amorphous Al$_2$O$_3$ surface bearing 7.2 OH groups per nm², reaction [C5H7O2]* + Mo(NtBu)2(NMe2)2 → NMe2* + [C5H7O2]Mo(NtBu)2(NMe2) (Mo(NtBu)2(NMe2)2 = bis(tert-butylimido)bis(dimethylamido)molybdenum) at a full inhibitor layer of acetylacetone (enol) (bound by Hacac + OH* → C5H7O2* + H2O; 3.6 per nm²), 1.11 nm² cell
functional: r2SCAN+rVV10
remark: not checked against measurements; a lower path may exist; from a constrained structure, not a true saddle; one patch of a glass that a learned potential made; the slab has a lower form
energy of the transition state with respect to the separated reactants: 5.34 eV

SiOCH model surface of methylated a-SiO$_2$ (2.8 Si-CH$_3$/nm², 1.4 OH/nm²), reaction O-H* + Ru(tmm)(CO)3 → O-Ru(CO)3(tmm·H)* (Ru(tmm)(CO)3 = tricarbonyl(trimethylenemethane)ruthenium) at a full inhibitor layer of HCOOH (bound by HCOOH + OH* → CHO2* + H2O; 1.4 per nm²), less one molecule per cell,, 1.45 nm² cell
functional: HSE06-D3(BJ)//r2SCAN+rVV10
remark: not checked against measurements; one patch of a glass that a learned potential made; the slab may have a lower form
energy of the transition state with respect to the separated reactants: 2.15 eV
surface reaction barrier starting from the adsorbed state: 2.74 eV
change in transition-state energy due to the inhibitor (inhibited − uninhibited, most favorable site on each): 1.71 eV
final-state energy with products adsorbed, relative to reactants at infinite separation: 1.15 eV